DFT results

crystal; system; method; remark; O-N bond length [Å]; highest harmonic wavenumber of the defect's atoms, with the host held [cm-1]; Bader charge of that O [e]; Bader charge of that N [e]
N_O defect in a-In-Ga-Zn-O with a cation ratio of In:Ga:Zn = 2:3:1; charge +1, as N bonded to an O, with O bonded to Ga at 1.89 Å, Zn at 2.09 Å, and N bonded to In at 2.14 Å, In at 2.16 Å, In at 2.20 Å; r2SCAN meta-GGA; a learned potential made the glass; 1.480; 856; -0.88; -0.86
substitutional N on the O site in amorphous In-Ga-O (In:Ga = 1:5); charge +1, as N bonded to an O, with O bonded to Ga at 1.80 Å, and N bonded to Ga at 1.85 Å, Ga at 1.89 Å; r2SCAN meta-GGA; a learned potential made the glass; 1.534; 798; -0.86; -0.90